We ran r2SCAN, for the best-conducting or the mean polarisation on BaGa3Sn [I4mm, no. 107] and found that its lowest plasmon energy for the most conductive or the average polarisation is 11.87 eV.
We ran r2SCAN+rVV10, for the best-conducting or the mean polarisation on ThAsS [P4/nmm, no. 129] (remark: above a zero of ε1 at 2.27 eV that is too damped to count) and found that its lowest plasmon energy for the most conductive or the average polarisation is 17.79 eV.
We ran PBEsol, for the best-conducting or the mean polarisation on CaGaSn [P63/mmc, no. 194] (wavelength: 300, thickness: 10) and found that its lowest plasmon energy for the most conductive or the average polarisation is 12.74 eV.
We ran r2SCAN+rVV10, for the best-conducting or the mean polarisation on Hf4C3F2 [P-3m1, no. 164] (remark: above a zero of ε1 at 2.08 eV that is too damped to count) and found that its lowest plasmon energy for the most conductive or the average polarisation is 16.66 eV.
We ran r2SCAN, for the best-conducting or the mean polarisation on Sr4Au3 [I-43d, no. 220] and found that its lowest plasmon energy for the most conductive or the average polarisation is 3.37 eV.
When MgIn2Te3 [I4/mmm, no. 139] is calculated with r2SCAN+rVV10, for the best-conducting or the mean polarisation, the lowest plasmon energy for the most conductive or the average polarisation is 1.59 eV.
We ran r2SCAN, for the best-conducting or the mean polarisation on CsAu4 [Fmmm, no. 69] and found that its lowest plasmon energy for the most conductive or the average polarisation is 4.97 eV.
We ran r2SCAN+rVV10, for the best-conducting or the mean polarisation on Ti2Sn [P63/mmc, no. 194] and found that its lowest plasmon energy for the most conductive or the average polarisation is 17.23 eV.
We ran r2SCAN, for the best-conducting or the mean polarisation on SrPtCd2 [Cmcm, no. 63] and found that its lowest plasmon energy for the most conductive or the average polarisation is 8.28 eV.
We ran r2SCAN, for the best-conducting or the mean polarisation on CaPdAs [Pnma, no. 62] and found that its lowest plasmon energy for the most conductive or the average polarisation is 1.87 eV.
We ran r2SCAN+rVV10, for the best-conducting or the mean polarisation on Na3Sn2Bi [P4/mmm, no. 123] and found that its lowest plasmon energy for the most conductive or the average polarisation is 3.56 eV.
We ran r2SCAN, for the best-conducting or the mean polarisation on PdGa2 [Fm-3m] and found that its lowest plasmon energy for the most conductive or the average polarisation is 14.52 eV.